{"formula": "BaPd4Ge4", "sg": "I4/m", "xc": "optB86b-vdW", "calculated E_g [eV]": 0.0}
{"formula": "Cd4MgZn3O8", "sg": "P1", "xc": "MACE-MPA-0 (machine-learned potential)", "aggregate shear-wave velocity V_S [km s⁻¹]": 2.216, "elastic Debye temperature θ_D [K]": 305.5}
{"formula": "Hf5In", "sg": "P4/mmm", "case": "(110) surface, 6.6 Å film", "xc": "HSE", "DOS near E_F (about ±0.2 eV) [states/eV per atom]": 0.876}
{"formula": "K2OsBr6", "sg": "C2/m", "xc": "HSE12", "magnetic moment per atom [μ_B/atom]": 0.2}
{"formula": "TiTa2W8", "sg": "C2/m", "xc": "MACE-MPA-0 (machine-learned potential)", "ΔH_f [eV per atom]": -0.1}
{"formula": "TiNi5", "sg": "F-43m", "xc": "SevenNet-l3i5 (machine-learned potential)", "ΔH_f [eV per atom]": -0.3}
{"formula": "WAs2", "sg": "Cmc2_1", "case": "(010) surface plane, slab thickness = 11.7 Å", "xc": "r²SCAN", "surface energy γ [J m⁻²]": 1.1}
{"formula": "Ba2CoSi2O7", "sg": "C2/c", "case": "neutral Ba vacancy, 24-atom cell", "xc": "rev-vdW-DF2", "remark": "doubtful", "calculated widest DOS gap near the Fermi level E_F [eV]": 2.097}
{"formula": "Cu4CaCdSi2Te8", "sg": "Amm2", "xc": "r²SCAN", "effective mass of electrons [m_0]": 0.11}
{"formula": "IrRh2Al3", "sg": "P4/mmm", "case": "neutral antisite Ir on the Al sublattice (IrAl) (next to 8 Rh), 24-atom host supercell", "xc": "MS-B86bl", "DOS near E_F (about ±0.4 eV) [states/eV per atom]": 0.424}
{"formula": "Zn3Sn2SiO9", "sg": "C2", "xc": "LMBJ", "remark": "doubtful", "harmonic average of the effective mass of holes over crystal directions [m_0]": 2.198}
{"formula": "SrMg4In8", "sg": "C2/m", "case": "neutral Mg self-interstitial (Mg_i), 26-atom supercell, elemental reference states", "xc": "MACE-MPA-0 (machine-learned potential)", "formation enthalpy [eV]": 0.7}
{"formula": "Ti2InN", "sg": "P63/mmc", "case": "(11-20) surface, 4.6 Å film", "xc": "r²SCAN", "surface energy γ [J m⁻²]": 1.9}
{"formula": "Ca2Pt3ZnSi4", "sg": "P-4m2", "case": "neutral Si self-interstitial (Si_i), 40-atom host supercell", "xc": "HSE", "DOS near E_F (about ±0.4 eV) [states/eV per atom]": 0.301}
{"formula": "LuScAg4O8", "sg": "I-4", "xc": "optB88-vdW", "remark": "doubtful: it includes the strain energy of another functional's geometry", "energy relative to the composition-weighted average of ScAg2O4 and LuAg2O4 in their I41/a forms [meV/atom]": 2.129}
{"formula": "Na2ZrGe2O7", "sg": "P-1", "xc": "evGW0@r2SCAN", "calculated widest DOS gap near the Fermi level E_F [eV]": 6.459, "calculated highest occupied to lowest unoccupied eigenvalue gap [eV]": 6.459}
{"formula": "alpha-Sr2VO4", "sg": "I4/mmm", "case": "K replacing Sr (K_Sr), site fraction 1/10", "xc": "HSE", "net spin magnetisation per cell [μ_B]": 4, "largest on-site spin moment [μ_B]": 0.816}
{"formula": "In4GaP2As3", "sg": "P1", "case": "Sn replacing P (SnP) (next to 1 Ga and 3 In), site fraction 1/6", "xc": "r²SCAN", "calculated highest occupied to lowest unoccupied eigenvalue gap [eV]": 0.000}
{"formula": "AlSiP3", "sg": "Pnma", "case": "(001) surface, 6.1 Å film", "xc": "GGA-PBEsol", "CBM depth below vacuum [eV]": 4.0}
{"formula": "cubic AlSb", "case": "Ag replacing Al (AgAl), site fraction 1/27", "measured": "undoped AlSb (zincblende, F-43m): band gap 1.6 eV (0 K)", "xc": "GGA-PBEsol", "remark": "doubtful: the moment doesn't fit the electron count, so bands are partly filled on this k-mesh", "calculated widest DOS gap near the Fermi level E_F [eV]": 0.876, "calculated highest occupied to lowest unoccupied eigenvalue gap [eV]": 0.000}
{"formula": "AuAlS2", "sg": "P4_2/m", "case": "(101) surface plane, slab thickness = 4.2 Å", "xc": "WC", "ionization energy [eV]": 5.4}
{"formula": "Sn6Ge2TeSe7", "sg": "I4/mmm", "xc": "optB88-vdW", "calculated E_g [eV]": 0.0}
{"formula": "Fe2Ge", "sg": "P-62m", "case": "Al substituting for Fe (12-fold site), 1 in 18", "xc": "r²SCAN", "remark": "doubtful: the cells may differ in a second way, such as a distortion that only some of them made, so their differences needn't come from the stated change", "ΔE_sub [eV]": 0.8}
{"formula": "Sc3PdO", "sg": "Cmcm", "xc": "r²SCAN", "ΔH_f [eV per atom]": -1.7}